Y2InSe in No. 166; r2SCAN+rVV10; CIE L* 77; a* coordinate in CIELAB color space -1; b* 16; C* 16
CoCu14Ga in Amm2; r2SCAN; net magnetic moment μ 0.00 μB per atom